Simulation summary

Formula  Symmetry  System  measured  Method  Result
MgNiSi  Cmcm  -  -  GGA-PBEsol  formation energy from the elements -0.47 eV/atom
HfCrGe  P-62m  -  -  GGA-PBE  ρ_calc 10.29 g/cc; E_compound − E_competing phases 22 meV per atom; cohesive energy (E_coh) 5.18 eV/atom; total DOS at the Fermi energy 0.43 per eV per atom
VReCl₆  P312  -  -  HSE06 hybrid DFT  magnetic moment 0.00 μB per atom
Gd₂NbB₆  P6/mmm  -  -  GGA-PBE  formation energy from the elements -0.63 eV/atom
UNi₂Ge₂  I4/mmm  -  -  GGA-PBEsol  ρ_calc 10.81 g/cc; total DOS at the Fermi energy 1.72 per eV per atom
Fe₅Pd₃B  P-62m  double counting: fixed, kelvin: 600  -  PBEsol+DMFT at 600 K with a fixed double counting  magnetic-ion character at the poorer band edge in DMFT, set to 0 if gapless or if a wide band determines the gap 0.0 %; site-averaged persistent magnetic moment μ_Fe in DMFT 2.2 Bohr magnetons
Tl₂CuFeCl₆  P2₁/c  -  -  r2SCAN+U+rVV10  largest atomic magnetic moment 3.45 Bohr magnetons; volume magnetization μ0M 0.15 T; energy by which FM order is favored over the best competing order 26 meV per magnetic atom
Li₃BN₂  C2/m  -  -  r2SCAN, on the structure from r2SCAN  r2SCAN electronic dielectric constant ε∞ 3.62
Bi5Re2O12  C2/m  -  -  GGA-PBEsol  formation energy from the elements -1.37 eV/atom
Sc₂Pd  P-62m  -  -  GGA-PBE  mean atomic volume 20.9 Å^3/atom
Ta₂W  I4/mmm  -  -  r2SCAN meta-GGA  formation energy from the elements -0.08 eV/atom
NaTl₂RhF₆  Fm-3m  -  density = 7 g/cm³ (elpasolite, powder)  r2SCAN meta-GGA  ρ_calc 7.06 g/cc; E_compound − E_competing phases -35 meV per atom; cohesive energy (E_coh) 3.78 eV/atom